Formula  Space group  System  Method  Result
Hf₅CuSn₃  P6₃/mcm  O in an interstitial position (Oᵢ)  r2SCAN  interstitial oxygen binding energy 3.00 eV; ΔV on adding one O atom 13.2 Å^3; net spin moment change of the simulation cell after inserting one oxygen atom 0.00 Bohr magnetons
Sr₆Fe₄O₁₃  Cmmm  O self-interstitial (Oᵢ)  r2SCAN+U  interstitial oxygen binding energy 0.68 eV; ΔV on adding one O atom -4.8 Å^3; net spin moment change of the simulation cell after inserting one oxygen atom 0.00 Bohr magnetons; magnitude of ΔV on incorporation of one O atom 4.8 Å^3
A15 Nb3Al  Pm-3n  interstitial O  r2SCAN  interstitial oxygen binding energy 3.23 eV; ΔV on adding one O atom 8.6 Å^3; net spin moment change of the simulation cell after inserting one oxygen atom 0.00 Bohr magnetons
Nb5Ge3B  Pnma  interstitial O  r2SCAN  interstitial oxygen binding energy 1.49 eV; ΔV on adding one O atom 7.1 Å^3; net spin moment change of the simulation cell after inserting one oxygen atom 0.00 Bohr magnetons